NiAs-type magnesium sulphide was studied in HSEsol, where its net magnetization equals 0.00 μB/atom.

Within r²SCAN+rVV10, Cs<sub>9</sub>SbTe<sub>3</sub> [Pm-3m] is found to have a formation enthalpy of -1.00 eV per atom.

Within DFT-HSE06, Mg4SnGe11Se24 [R3] is found to have a calculated band gap in the presence of spin-orbit coupling of 0.71 eV.

Within DFT-r2SCAN, intermetallic Ca<sub>2</sub>PaRu<sub>2</sub> [I4/mmm] is found to have a mean atomic volume of 24.1 Å3/atom.